Compound	Method	Remark	Result
P4/mmm FePt(101) on Pn-3m SiC2N4(111)	r2SCAN+rVV10 with HSE06 band edges	this method failed a lab check: a barrier's change between two metals on one substrate	φ_Bn 2.91 eV; φ_Bp 2.65 eV
CuZn(110) on KBr(001) (rock salt structure)	r2SCAN+rVV10 with HSE06 band edges	-	φ_Bn 2.88 eV
3C-SiC(110) contacted by Mo2N	r2SCAN with HSE06 band edges	this method failed its lab check	φ_Bn 0.50 eV; φ_Bp 1.72 eV
Ga2AsP(001) contacted by Li	r2SCAN with HSE06 band edges	this method failed a lab check: a barrier's change between two contacts on one III–V crystal; this method failed a lab check: a barrier's change between two nitrides or other such compounds on Si or Ge	φ_Bn 0.74 eV; φ_Bp 1.07 eV